Simulation summary

[vdW-DF2] BaMn₂Si₂ (I4/mmm, No. 139): near-Fermi-level density of states (DOS, window half-width ≈ 0.2 eV) = 0.678 states/eV per atom, maximum site-projected spin moment = 2.752 μB
[LDA (VWN)] SrAuGe₂ (Cmcm, No. 63): near-Fermi-level density of states (DOS, window half-width ≈ 0.2 eV) = 0.391 states/eV per atom
[rev-vdW-DF2] MoTaS2Se2 (P-6m2): near-Fermi-level density of states (DOS, window half-width ≈ 0.2 eV) = 0.499 states/eV per atom
[EV93] WPt₄ (I4/m, No. 87): near-Fermi-level density of states (DOS, window half-width ≈ 0.2 eV) = 0.848 states/eV per atom
[r²SCAN] TiTaV₂O₆ (R3, No. 146) (remark: doubtful: the average over energy may be far from the value at the Fermi level itself, and can even change the other way): near-Fermi-level density of states (DOS, window half-width ≈ 0.2 eV) = 0.240 states/eV per atom, spin polarization ratio near the Fermi energy = -81.78 %
[r²SCAN] Zr₃Ti₃GaBi₂ (P-62m, No. 189), ε_biax = +1.6% in the (0001) plane: near-Fermi-level density of states (DOS, window half-width ≈ 0.2 eV) = 0.332 states/eV per atom, energy relative to the unstrained structure = 6.324 meV/atom, half-trace of the in-plane stress tensor (compression negative) = 3.162 GPa
[GGA-PBEsol] K2PdNiH6 (P-3m1): near-Fermi-level density of states (DOS, window half-width ≈ 0.2 eV) = 0.106 states/eV per atom, polycrystalline shear modulus in the Voigt-Reuss-Hill approximation = 15.21 GPa, E_VRH = 38.95 GPa, elastic stiffness constant C11 = 39.48 GPa, elastic stiffness constant C12 = 14.33 GPa, elastic stiffness constant C13 = 5.29 GPa
[r²SCAN] LaWO₄ (Cmmm, No. 65): near-Fermi-level density of states (DOS, window half-width ≈ 0.2 eV) = 0.394 states/eV per atom, polycrystalline shear modulus in the Voigt-Reuss-Hill approximation = 51.50 GPa, E_VRH = 140.6 GPa, ν_VRH = 0.365, longitudinal wave velocity of the polycrystalline aggregate = 5.724 km/s, aggregate shear-wave velocity V_S = 2.636 km/s
[LDA] β1-Cu3Al (Fm-3m), +0.5% uniaxial strain along [111]: near-Fermi-level density of states (DOS, window half-width ≈ 0.2 eV) = 0.258 states/eV per atom, average Fermi velocity = 11.99 10⁵ m/s, energy relative to the unstrained structure = 0.224 meV/atom, tension-positive uniaxial stress = 1.478 GPa
[HSEsol] Co₅Ni (Cmmm, No. 65): near-Fermi-level density of states (DOS, window half-width ≈ 0.2 eV) = 0.335 states/eV per atom, spin polarization ratio near the Fermi energy = -44.62 %, maximum site-projected spin moment = 2.086 μB
[OFR2] hcp Al, ε_[0001] = +1.6%, uniaxial: near-Fermi-level density of states (DOS, window half-width ≈ 0.2 eV) = 0.416 states/eV per atom, average Fermi velocity = 14.49 10⁵ m/s
[TM] InPbSb (P6₃mc, No. 186), (0001)-plane biaxial strain: +3%, cell clamped out of plane (remark: doubtful): near-Fermi-level density of states (DOS, window half-width ≈ 0.2 eV) = 0.425 states/eV per atom